Formula & Space group & Case & Theory & Remark & Binding energy to the dislocation (positive if they attract, charge +1) [eV] \\
\hline
Si & Fd-3m & Sb on Si's site at the Frank partial of interstitial type, Burgers vector 1/3⟨111⟩, line along ⟨110⟩, fault plane (111), core structure: 5/7 ring, with every atom fourfold, one defect per 15.4 Å of line & DFT-r2SCAN & this method missed its lab check & 0.50 \\